Q: What does optB88-vdW//rev-vdW-DF2 give for the dissociation of adsorbed CH3CH2OH into adsorbed CH3CHOH and H on PF3-precovered Ir(111) (2.9 PF3 per nm²) (surface cell area 1.03 nm²) (remark: the same calculation in rev-vdW-DF2 missed its lab check on clean surfaces' barriers)?
A: The activation barrier from the adsorbed reactant is 0.75 eV, the reverse activation barrier from the separately adsorbed products is 0.96 eV and the energy of the transition state less that on the clean surface, both relative to the gas is -0.10 eV.